Simulation summary

Cd2Zn2SSe3 in P3m1; DFT (r2SCAN); lowest zone-center optical phonon frequency (negative if imaginary) 29.41 cm^-1
Hg7Se6Te in No. 160; Stillinger-Weber (force field); lowest zone-center optical phonon frequency (negative if imaginary) 18.18 cm^-1
In2GaBAs4 in I-42m; MACE-MPA-0 (machine-learned potential); lowest zone-center optical phonon frequency (negative if imaginary) 70.36 cm^-1
TaIrCoZn in F-43m; PET-OMat-S (machine-learned potential); lowest zone-center optical phonon frequency (negative if imaginary) 156.9 cm^-1
AgLuSe2 in No. 113; DFT (r2SCAN); lowest zone-center optical phonon frequency (negative if imaginary) 37.79 cm^-1
LaMoN2 in No. 166; MACE-MPA-0 (machine-learned potential); lowest zone-center optical phonon frequency (negative if imaginary) 99.87 cm^-1
CdGa4Sb4Se in No. 160; PET-MAD-S 1.6 (machine-learned potential); lowest zone-center optical phonon frequency (negative if imaginary) 30.26 cm^-1
TaCrW2C3 in R3m; PET-OMat-S (machine-learned potential); lowest zone-center optical phonon frequency (negative if imaginary) 59.97 cm^-1
CuHfPd2 in No. 59; PET-MAD-S 1.6 (machine-learned potential); lowest zone-center optical phonon frequency (negative if imaginary) 82.03 cm^-1
C12H18Cd2Cl4N6Se2 in P-1; rVV10; lowest zone-center optical phonon frequency (negative if imaginary) 38.94 cm^-1
Hf5Fe4Au in P4/mmm; MACE-MPA-0 (machine-learned potential); lowest zone-center optical phonon frequency (negative if imaginary) 29.87 cm^-1
K2TaNbO6 in Cm, -1% uniaxial strain along [001]; DFT (r2SCAN); lowest zone-center optical phonon frequency (negative if imaginary) 94.28 cm^-1; ε_∞ (isotropic average) 4.856; polarization-averaged long-wavelength refractive index 2.204; vs measured: KTa0.5Nb0.5O3 (alloy): refractive index 2.275 (film, at 488 nm)